Computed values

crystal	symmetry	system	method	remark	result
low-density non-crystalline InGaZnO4 (mass density 5.53 g/cm³)	-	O atom (bonded to 1 Ga and 2 Zn; 2.59 Å from the defect) at an O vacancy (charge 0; the missing O was bonded to 1 In, 1 Ga and 1 Zn; nearest metals Ga at 1.6 Å, In at 1.8 Å, Zn at 1.9 Å, Zn at 3.1 Å and Zn at 3.1 Å)	r2SCAN meta-GGA	such values missed their lab check; a learned potential made the glass; includes a lasting rearrangement of the glass	NQCC C_Q for ¹⁷O 4.95 MHz; electric field gradient asymmetry parameter 0.52
Si(111) with adsorbed H covering the rest of the surface	-	band of the bend of SiH bonded to three Si (2 modes per cell) at the reacting site after the step SiH4(g) → SiH3* + H* (at two neighbouring top atoms (bare Si and bare Si)), cell covering 1.2 square nanometres	r2SCAN+rVV10	not checked against measurements; this method's intensities are noisy on Si and Ge, and weak ones by twofold or more; the product may have lower forms	absolute IR intensity A per cell (E-field perpendicular to the surface) 0.0 km/mol
α-cristobalite SiO2(101) with 2.4 OSiMe3 and 2.4 OH per nm²	-	surface O atom (bonded to H and Si; 3.3 Å below the surface's top heavy atom; one of 4 alike)	HSE06 ΔSCF on r2SCAN+rVV10 geometries	its lab check passed, but had no case like this; one of several forms of this termination	O 1s XPS binding energy on the vacuum scale with single-line experimental calibration 537.73 eV; O 1s core-level shift with respect to the substrate line 0.50 eV
β-Si3N4	P63/m	B on Si's site, charge -1, no free-carrier scattering, averaged over directions	r2SCAN + T-matrix and Boltzmann transport	this method missed its lab check on dopants that give free carriers; the defect's scattering is probably a little low; this method makes the pure crystal's conductivity far too high; a defect's relative effect may be much too large	n_defect for a 10% reduction in κL at room temperature 5e+19 cm^-3; n_defect for a 50% reduction in κL at room temperature 8.6e+20 cm^-3